compound & symmetry & system & theory & remark & Sc 2p core-level binding energy shift relative to substitutional Sc on the Hf site in charge state -1 [eV] \\
\hline
monoclinic HfO2 & P21/c & Sc on Hf's site next to interstitial Li, charge 0, atom: Sc with 7 O at 2.07 to 2.37 Å and 1 Li at 2.36 Å, part of the defect & PBEsol ΔSCF on r2SCAN geometries & such values missed their lab check, which had only other elements & 0.13 \\